DFT results

formula, space group, theory, result
BaSrAg2In2, "P-3m1, #164", r2SCAN meta-GGA, formation energy from the elements -0.39 eV/atom
MgTlP, "R-3m, #166", r2SCAN+rVV10, electric field gradient V_zz at P 0.42 ×10²¹ V/m²; EFG asymmetry parameter η at the P site 0.00
SrRhSn3, "I4mm, #107", r2SCAN meta-GGA, hyperbolic spectral bandwidth Δ(ħω) 0.00 eV; mean imaginary part of the interband dielectric function from 800 to 2500 nm 41
Mg4Ga5Al2, "P2/m, #10", r2SCAN meta-GGA, "ε″ (interband, 0.5 eV) 184; ε″ (interband, 0.75 eV) 92; ε″ (interband, 1 eV) 62; ε″ (interband, 1.25 eV) 45; ε″ (interband, 1.5 eV) 36; ε″ (interband, 2 eV) 17"
Sc4Co7Si6, "Im-3m, #229", r2SCAN meta-GGA, elastic stiffness C11 296 GPa; elastic stiffness C12 91.0 GPa; elastic stiffness C44 128 GPa
Sc3RhAl2, "P4/mmm, #123", r2SCAN meta-GGA, "L* (CIELAB colour) 80; a* value -3; CIELAB b* (+ yellow, − blue) 7; colour coordinate C* (CIELAB) 8"
SrRhPtGe2, "P4/nmm, #129", r2SCAN meta-GGA, Ge 4p orbital occupancy per atom 2.9; centroid of the occupied Ge 4p PDOS (E_F = 0) -3.57 eV
SrYAgS3, C2/m, r2SCAN meta-GGA, electron density-of-states effective mass 0.51 m₀; N_C (300 K) 9.1e+18 per cm³; energy distance from the lowest conduction band to the next 0.68 eV; hole mass 0.67 m₀; m_dh* 1.3 m₀; effective density of states for holes at T = 300 K 3.6e+19 per cm³
Ti3SnO8, "P2, #3", HSE06 hybrid DFT, calculated direct band gap 4.17 eV; calculated fundamental gap including spin–orbit effects 4.01 eV; calculated spin-orbit-corrected direct band-gap energy 4.17 eV
V(PO4)(OH), "P-1, #2", r2SCAN+U shifted to the HSE06 gap, index of refraction at 589 nm for light polarized 31° from the c-axis 1.99; 589 nm refractive index along an indicatrix axis inclined at 7° to a 2.07; n(589 nm) at 44° from the b axis 2.11
LaAlGeO5, "C2/c, #15", r2SCAN meta-GGA, average QTAIM atomic volume of La 17.7 Å3; average QTAIM atomic volume of Al 3.3 Å3; average QTAIM atomic volume of Ge 7.6 Å3; average QTAIM atomic volume of O 13.4 Å3
LiCdNbO4, "Cmcm, #63", HSE06 hybrid DFT, calculated direct band gap 5.38 eV; calculated fundamental gap including spin–orbit effects 5.04 eV